Calculated properties

- Mg2PtPd (Cmmm): DFT-PBEsol density of states N(E) averaged over approximately EF ± 0.4 eV 0.236 states/eV per atom
- Fe2Co5Si (Pbam), point defect Co_Si (q = 0), 32-atom cell: DFT-r2SCAN density of states N(E) averaged over approximately EF ± 0.4 eV 0.584 states/eV per atom, degree of spin polarisation around EF -43.90 %, total spin magnetic moment of the cell 56.13 μ_B, largest atomic spin magnetic moment 2.995 μ_B
- ZrTa7Al4C4 (Cm): DFT-HSE06 density of states N(E) averaged over approximately EF ± 0.4 eV 0.259 states/eV per atom
- Hf3Zr2C4N (R-3m): DFT-PBEsol (remark: doubtful: it relaxed to a cell whose proportions differ from the given one's by over 8%) density of states N(E) averaged over approximately EF ± 0.4 eV 0.174 states/eV per atom
- LaCuO3 (R-3c), Mg substituting for La, 25% Mg: AM05 density of states N(E) averaged over approximately EF ± 0.4 eV 0.327 states/eV per atom
- Nb11Mo (C2/m), point defect V_Nb (q = 0) (site 5 of 5), 36-atom cell: DFT-PBEsol density of states N(E) averaged over approximately EF ± 0.4 eV 1.258 states/eV per atom
- HfZrTi2As2 (I4mm): HSE12s density of states N(E) averaged over approximately EF ± 0.4 eV 0.428 states/eV per atom
- CaMg26Sc18Ru9 (P4/mmm): DFT-r2SCAN density of states N(E) averaged over approximately EF ± 0.4 eV 0.423 states/eV per atom